Si2N2O (space group Cmc21), B on Si's site next to interstitial H, in its lowest form at each charge by HSE (remark: the supercell may bias an open shell's anisotropy; a charge isn't stable at this strain; not checked against measurements) -> formation energy change ΔE_form at the VBM for defect charge +1 and a +1.5% hydrostatic change in cell volume 155 meV, change in defect formation energy at +2% biaxial strain in the (001) plane for charge state +1, with the Fermi level at the VBM 396 meV, ΔEf (q = +1, EF = E_VBM) at +1% strain under uniaxial stress along [100] 87 meV
clean TiN (100) facet, tricarbonyl(2,3-dimethylbutadiene)ruthenium adsorbed on a full inhibitor layer of butylphosphonic acid (bound by BuPO3H2 → PC4H10O3* + ½ H2; 5.6 per nm²), less one molecule per cell,, simulation cell cross-section 1.78 nm² by r²SCAN+rVV10 (remark: its electronic state is in doubt) -> shortest H(molecule)–H(inhibitor) distance 2.17 Å, height of the precursor's Ru relative to the undisturbed layer's topmost non-H atom 1.8 Å, q_Bader of the adsorbed molecule -0.01 e
F-terminated Si(100)-(2×1) (one F per dimer atom), one impact of a neutral 25 eV Ar atom, incident along the normal, on a line that passes 1.31 Å from Si 2.5 Å below the top and 0.63 Å from Si 3.9 Å below the top, slab at 0 K, depths below the host's highest atom, negative above it by r²SCAN molecular dynamics (remark: one trajectory, not a mean) -> projectile depth at 1.2 fs -3.99 Å, projectile depth at 7.1 fs -3.34 Å, projectile depth at 13 fs -2.69 Å, projectile depth at 19 fs -2.04 Å, projectile depth at 25.1 fs -1.39 Å, projectile depth at 31.3 fs -0.74 Å
reaction ring-C6* → chain-C6* on Si-terminated tetragonal MoSi2(112), chain-C6: a chain of bare carbon atoms, ring-C6: a ring of bare carbon atoms by rev-vdW-DF2 (remark: this method missed its lab check; a pose that displaces a surface atom is lower; the surface itself rearranges) -> activation energy (Ea) relative to the adsorbed reactant state 0.97 eV
the aqueous cleavage of the Ge-Si bond of Ge(SiH3)2F-SiH3 (a cluster model of SiGe) by water, 3 further explicit waters, in pure water, an alternative to the lowest path found, direct path with no adduct by LC-ωPBE-D3(BJ)/SMD//B3LYP-D4 (remark: this method missed its lab check; ωB97M-V's barriers for Ge and SiGe are far above those from measured etch rates) -> ΔG‡(25 °C, largest rise from reactants or any earlier minimum) 179.4 kJ mol⁻¹
rhombohedral lithium metaniobate (space group R3c), Znᵢ, Δμi = 0 for all elements, relative to the elemental phases by HSE (remark: a lower state may be missing; the guest may have taken a host atom's site; not checked against measurements) -> midgap formation energy -1.33 eV, preferred defect charge q with the electron chemical potential at mid-gap 2 e, energy of formation for net charge +2 with the electron chemical potential at the VBM -6.56 eV, energy of formation for net charge +1 with the electron chemical potential at the VBM -2.00 eV
amorphous multicomponent oxide with In, Ga and Zn cations in a mole ratio of 1:3:2, Ga atom (bonded to 4 O; 2.67 Å from the defect) at an O vacancy holding two H (charge 0; as two H on metals; the missing O was bonded to 2 Ga and 1 Zn; nearest metals Ga at 1.9 Å, Ga at 2.0 Å, Zn at 2.2 Å, Ga at 3.1 Å and Ga at 3.2 Å) by r²SCAN (remark: not checked against measurements; a learned potential made the glass; with the core hole its sign may differ) -> initial-state Ga 1s core-level shift (CLS) from the mean Ga binding energy in the defect-free film -0.14 eV, initial-state Ga 1s core-level shift (CLS) from the same atom's binding energy in the pristine structure -0.08 eV
the reaction Al(CH3)F2* → Al(CH3)F* + F* on Al/Ni-terminated NiAl(110) by r²SCAN+rVV10//rev-vdW-DF2 (remark: this method puts whole depositions too far uphill) -> reaction energy for separately adsorbed reactants and products 0.80 eV
ion-pair dissociation of gaseous Ru(N₂) into Ru⁻ and N₂⁺ by electron impact by ωB97M-V//ωB97X-D3(BJ) (remark: not checked against measurements; unsure, as CCSD(T) disagrees; an atom's spin-orbit lowering may be too small) -> thermodynamic threshold (T = 0 K) 15.59 eV
amorphous Si3N4 with 4.3 NH2 and 4.3 NH per nm², reaction [C2H3O2]* + Ru(EtCp)(dmpd) → dmpd* + [C2H3O2]Ru(EtCp) (Ru(EtCp)(dmpd) = (2,4-dimethylpentadienyl)(ethylcyclopentadienyl)ruthenium) at a full inhibitor layer of acetic acid (bound by AcOH + NH2* → C2H3O2* + NH3; 4.3 per nm²), less one molecule per cell,, 1.16 nm² cell, gas at 10 Pa by transition-state theory on ωB97M-V//r²SCAN+rVV10 (remark: not checked against measurements; from a constrained structure, not a true saddle; its edge-sharing tetrahedra may be unusually reactive; one patch of a glass that a learned potential made; the slab has a lower form; with estimated vibrations) -> common logarithm of the forward reaction rate coefficient (per second, from the adsorbed state) at 250 °C -33.4
gas-phase reaction Si(NMe2)(OMe)3 → SiH(OMe)3 + MeN=CH2 by transition-state theory on ωB97M(2)//PBE0-D3(BJ) (remark: not checked against measurements; a structure keeps a stray imaginary mode) -> log10(k∞/s⁻¹) at 200 °C -24.4, log10(k∞/s⁻¹) at 300 °C -17.9, log10(k∞/s⁻¹) at 400 °C -13.3
Zr (zirconium) (space group P6₃/mmc), Si_Zr by optB86b-vdW on r²SCAN geometries (remark: not checked against measurements) -> solution energy of Si relative to bulk Si -1.07 eV
bulk AlF3 (space group R-3c), etch reaction AlF3(s) + 3 CH3SH(g) → Al(SCH3)3(g) + 3 HF(g) by r²SCAN+rVV10 -> overall ΔE per removed atom 5.70 eV
Mo₃Si (trimolybdenum silicide) (space group Pm3̄n), unsupported 0.67-nm-thick nanosheet with (100) faces, made, 5-atomic-layer film, mixed Mo–Si termination at each surface by r²SCAN (remark: not checked against measurements) -> per-atom excess energy E_exc vs. bulk (0 K, extra atoms vs. diamond Si) 0.674 eV atom⁻¹, surface energy per nominal area at 0 K (excess atoms referenced to diamond-cubic Si) 2.49 J m⁻²
SrO/BaO superlattice (rock salt, (110) orientation), 2 and 2 cation planes in turn, stress-free, space group Pmmn, pseudocubic axes a ≤ b, single domain at 0 K and fixed strain by GGA-PBEsol (remark: not checked against measurements) -> Tr(ε_static)/3 43.3, out-of-plane static relative permittivity 35.3, static relative permittivity along the a axis 44.0, static κ along the b axis 44.0, static relative permittivity along the c axis 41.8
SiCl₃F(ads) → SiCl₃(ads) + F(ads) on Si-terminated NbSi₂(101̄2) by r²SCAN+rVV10//rev-vdW-DF2 (remark: the same calculation in rev-vdW-DF2 missed its lab check; the saddle is mainly another motion than the bond's breaking) -> activation energy (Ea) relative to the adsorbed reactant state 0.66 eV, ETS relative to the gas-phase reactant 0.27 eV
gas-phase oxidative addition of Si₂H₆ to RhCl(CO) to form Rh(SiH₃)₂Cl(CO) by PBE0-D3(BJ) on a saddle from the learned potential OrbMol-v2 (remark: not checked against measurements; DFT didn't confirm this saddle) -> transition-state electronic energy relative to the separated reactants (triplet path, step 2 of 2) -43.2 kJ/mol
gas-phase dissociative electron attachment e⁻ + AlH2(SiMe3) → AlH2 + SiMe3⁻ by B2GP-PLYP-D3(BJ)//ωB97X-D3(BJ) (remark: not checked against measurements) -> thermodynamic threshold (T = 0 K) 2.11 eV
Ni₂Zn₃Ge (space group Fd3̄m), r²SCAN geometry by PBEsol + Boltzmann transport with a constant relaxation time (remark: the same calculation in r2SCAN missed its lab check on Hall coefficients for a constant mean free path) -> ordinary low-field Hall coefficient RH at 295 K (negative for electrons) 2.29 ×10⁻¹⁰ m³/C
CH3CHNCH3 adsorbed on Ru(10-11) by detailed balance with unit sticking on RPBE//rev-vdW-DF2 (remark: the same calculation in rev-vdW-DF2 missed its lab check on binding energies) -> base-10 logarithm of the desorption rate constant in s⁻¹ at 200 °C 10.0, base-10 logarithm of the desorption rate constant in s⁻¹ at 300 °C 11.5, base-10 logarithm of the desorption rate constant in s⁻¹ at 400 °C 12.5
the reaction Mo(N(CH3)2)4* → Mo(CH3NCH2)(N(CH3)2)3* + H* on Mo(110) precovered with 9.1 C per nm², 1.75 nm² cell by harmonic transition-state theory on RPBE//rev-vdW-DF2 (remark: the surface itself rearranges; the layer rearranges into a lower form than its reference; it may split as it lands; the layer has a lower arrangement that the search missed; counts from the reactant's rearranged layer; may include a further rebuilding of the surface) -> log10 k_fwd (s⁻¹) at 200 °C 4.5, log10 k_fwd (s⁻¹) at 300 °C 5.9, log10 k_fwd (s⁻¹) at 400 °C 6.9
reaction MgClBr(g) → MgBr(g) + Cl(g) by PBE0-D3(BJ)//ωB97X-D3(BJ) (remark: not checked against measurements) -> bond cleavage energy at 0 K 4.58 eV
zinc-blende Ge₀.₅Si₀.₅, Se_Ge, ordered model, q = +1, S = 1/2, without phonon-carrier scattering, n_def = 1×10²⁰ cm⁻³ by PBEsol (partly with r²SCAN force constants) + T-matrix and Boltzmann transport (remark: the same calculation in r2SCAN missed its lab check on dopants that give free carriers; leaves out scattering by the defect's spin or reorientation; from a small supercell, whose images affect the defect strongly; the real, disordered material conducts heat much less well) -> κph at T = 200 K 64.4 W/(m K), κph at T = 400 K 37.9 W/(m K), κph at T = 600 K 27.6 W/(m K)
Ge DB backed by three Ge atoms near the Ge(001)/HfO₂ interface, 0.7 Å into the Ge from interface 2, the lower (001) face of Ge against HfO2, total charge +1, reaction: Ge-H + H on an anion → bare Ge + H2 by r²SCAN (remark: one path at one site in one model; the end was held apart, and is no minimum; the H2 is bound to the site; a doubtful saddle; no saddle lies above both ends; not checked against measurements) -> reverse barrier 0.00 eV
the transition state of the gas-phase protolysis NbBr5 + HI → NbBr4I + HBr, singlet path by ωB97X-D3(BJ) -> incipient H–Br bond distance 1.74 Å, Mayer bond order of the forming H-Br bond 0.38
reduced-density amorphous InGaZnO₄ (ρ = 5.53 g cm⁻³), O atom (bonded to 1 Ga and 3 Zn; 3.73 Å from the defect) at an O vacancy (charge 0; the missing O was bonded to 2 In and 1 Ga; nearest metals Ga at 1.2 Å, In at 1.8 Å, In at 2.6 Å, Ga at 3.3 Å and Zn at 3.6 Å) by LAK on r²SCAN geometries (remark: such values missed their lab check; a learned potential made the glass) -> ¹⁷O NMR quadrupolar coupling parameter C_Q 2.44 MHz
unsupported (0001) slab of corundum-type α-Ga₂O₃ (space group R3̄c) containing 6 cation layers, 1 adsorbed H₂O per face per 22 Å² surface unit cell, indices based on a 5.0 × 5.0 × 13.4 Å unit cell by r²SCAN+rVV10 (remark: not checked against measurements) -> average nearest-neighbour bond length in cation plane 1 counted inwards from the surface (mean of upper and lower faces) 1.910 Å, average nearest-neighbour bond length in cation plane 2 counted inwards from the surface (mean of upper and lower faces) 1.982 Å, average nearest-neighbour bond length in cation plane 3 counted inwards from the surface (mean of upper and lower faces) 1.983 Å
electron-impact cracking of Mo(CO)₂(NO) gas to Mo(CO)(NO)⁺ + CO + 2e⁻ by CCSD(T)//ωB97X-D3(BJ) (remark: not checked against measurements; some of this molecule's thresholds have a large triples correction; spin-contaminated) -> thermodynamic threshold (T = 0 K) 8.76 eV
gas-phase elimination of the NH₂⁻ anion from MoCl₂(NH₂)⁻ to leave MoCl₂ by ωB97M-V//ωB97X-D3(BJ) (remark: not checked against measurements) -> dissociation energy D_0 4.52 eV
ZnO (P63mc) with I on 2.78% of the O sites (1.2×10²¹ cm⁻³), periodic array of neutral dopants, at the undoped r2SCAN lattice, no spin-orbit coupling by r²SCAN (remark: not checked against measurements) -> EF − E_CBM of the pure host at equal electron concentration with a homogeneous compensating background charge 1.222 eV
amorphous SiO₂ surface bearing 4.1 OH groups per nm², reaction O-H* + Ru(cymene)(chd) → O-Ru(chd)(cymene·H)* (Ru(cymene)(chd) = (1,3-cyclohexadiene)(p-cymene)ruthenium) at a full inhibitor layer of acetic acid (bound by AcOH + OH* → C2H3O2* + H2O; 3.4 per nm²), less one molecule per cell,, simulation cell cross-section 1.45 nm² by rev-vdW-DF2//r²SCAN+rVV10 (remark: not checked against measurements; an unconfirmed saddle; one patch of a glass that a learned potential made; the slab has a lower form) -> transition-state energy referenced to the reactants at infinite separation 1.20 eV, surface reaction barrier starting from the adsorbed state 2.04 eV, shift of the transition-state energy by the inhibitor, inhibited less uninhibited surface, each at its best site 0.93 eV
CH₃C(C)C(C)CH₃ adsorbed at the Ru/Si-terminated (110) face of CsCl-type RuSi by r²SCAN+rVV10//rev-vdW-DF2 (remark: the same calculation in rev-vdW-DF2 missed its lab check) -> E_form using CH₄ gas and H₂ gas as references 6.86 eV